First-principles data

r2SCAN+U run on PbCdMnF6 (space group P-31c) finished: electron DOS effective mass = 0.42 m0, NC (300 K) = 6.9e+18 cm⁻³, energy offset of the next same-spin conduction band = 0.75 eV, energy of the opposite-spin conduction band minimum above the CBM = 0.17 eV, mh* = 2.7 m0, density of states effective mass of holes = 2.4 m0
r2SCAN run on TlAlTiO4 (space group Imm2) finished: electron DOS effective mass = 0.62 m0, NC (300 K) = 1.2e+19 cm⁻³, energy of the next conduction band above the lowest one = 0.58 eV, mh* = 7.7 m0, density of states effective mass of holes = 10 m0, VB effective density of states at 300 K = 8.4e+20 cm⁻³
r2SCAN run on MgGaAlF6 (space group P312) finished: electron DOS effective mass = 2.3 m0, NC (300 K) = 9e+19 cm⁻³, energy of the next conduction band above the lowest one = 0.98 eV, mh* = 1.7 m0, density of states effective mass of holes = 2.8 m0, VB effective density of states at 300 K = 1.1e+20 cm⁻³
r2SCAN+U run on manganese cordierite Mn2Al4Si5O18 finished: electron DOS effective mass = 0.56 m0, NC (300 K) = 1e+19 cm⁻³, energy offset of the next same-spin conduction band = 0.91 eV, density of states effective mass of holes = 22 m0, VB effective density of states at 300 K = 2.6e+21 cm⁻³, energy separation to the next valence band of the same spin = 0.01 eV